Computed values

Compound  Space group  Case  Method  Volume [Å³ per atom]
Pb2HfTiO6  P4/mmm  P4/mmm order with 67% unlike pairs  PBEsol  13.0